Calculated properties

Calculations on the reaction Si-O + HCl → Si-Cl + H-O of one molecule with one Si-O bond in regular-density glassy SiO2 (structure created by bond switching) (with the unreacted molecule near a typical 1.61 Å bond between the Si to be attacked (4 O neighbors) and the leaving O (2 Si neighbors, bond angle 146°)) with r2SCAN+rVV10 (remark: the glass is a bond-switching model) yield a separation between the Si under attack and the departing O of 1.60 Å, a distance from the molecule-derived Cl to the attacked Si site of 3.16 Å, an internuclear distance r from the transferred H to the Cl of the attacking molecule of 1.28 Å and a distance of the transferred hydrogen atom from the leaving oxygen atom of 3.85 Å.
With r2SCAN+rVV10, we obtain for the reaction Si-O + H2S → Si-SH + H-O of one molecule with one Si-O bond in amorphous silicon oxyfluoride (SiOF) whose F atomic fraction is 7% (represented by Si36F8O68) (at one 1.59 Å bond picked as typical, with the attacked Si bonded to 1 F and 3 O, and the leaving O to 2 Si at an angle of 153° to the bond, in the product) (remark: the glass is a bond-switching model; the attacked bond doesn't fully break) a separation between the Si under attack and the departing O of 1.81 Å, a distance from the molecule-derived S to the attacked Si site of 2.13 Å, an internuclear distance r from the transferred H to the S of the attacking molecule of 3.84 Å and a distance of the transferred hydrogen atom from the leaving oxygen atom of 0.98 Å.